| Crystal | Space group | Functional | Remark | E_mix (ref. Bi2AsSe and Sb2AsSe, both R-3m) [meV atom⁻¹] |
|---|---|---|---|---|
| triclinic Bi2Sb4As3Se3 | P-1, triclinic | hybrid DFT (HSE06) | doubtful: the cell and its end members may not have kept one structure | 0.441 |